Computed values

Calculations on a Mo atom (in a molecule with no bond to the surface; bonded to 4 N) of intact adsorbed Mo(NtBu)2(NMe2)2 on β-Si3N4(0001) with 6.0 NH2 and 6.0 NH per nm² (coverage 0.67 per nm²) with r2SCAN+rVV10 yield a d_min(Mo–N) of 1.75 Å, a distance from Mo to its farthest bonded N neighbor of 1.98 Å and a height z (z = 0 at the top heavy atom of the adsorbate-free surface) of 3.8 Å.